{"compound": "tetragonal BaGeMn", "space_group": "P4/nmm", "method": "r2SCAN", "ΔH_f [eV atom⁻¹]": -0.54}
{"compound": "trigonal Cd6O9Y2", "space_group": "P-31m", "method": "r2SCAN", "ΔH_f [eV atom⁻¹]": -1.95}
{"compound": "tetragonal BeLi4P2", "space_group": "P-4m2", "method": "LAK", "ΔH_f [eV atom⁻¹]": -0.53}
{"compound": "CoMnS2", "space_group": "P-4m2", "method": "r2SCAN", "ΔH_f [eV atom⁻¹]": -0.79}
{"compound": "orthorhombic Ga2HgLuZr", "space_group": "Pmc21", "method": "r2SCAN", "ΔH_f [eV atom⁻¹]": -0.55}
{"compound": "tetragonal CaCu2GeSe4", "space_group": "I-42m", "method": "PBE", "ΔH_f [eV atom⁻¹]": -0.62}
{"compound": "cubic LiPd7", "space_group": "Fm-3m", "method": "PBE", "ΔH_f [eV atom⁻¹]": -0.17}
{"compound": "BiMnO(PO4)", "space_group": "P21/c", "method": "r²SCAN+U", "ΔH_f [eV atom⁻¹]": -2.18}
{"compound": "Zr2Al3C4", "space_group": "P63/mmc", "method": "PBE", "ΔH_f [eV atom⁻¹]": -0.47}
{"compound": "rhombohedral Cs2Ge2Si6Sr3", "space_group": "R-3m", "method": "r2SCAN", "ΔH_f [eV atom⁻¹]": -0.31}
{"compound": "hexagonal B10Tb3V2", "space_group": "P6/mmm", "method": "PBE", "ΔH_f [eV atom⁻¹]": -0.62}
{"compound": "AgFeI4", "space_group": "I-42m", "method": "r²SCAN+rVV10", "ΔH_f [eV atom⁻¹]": -0.30}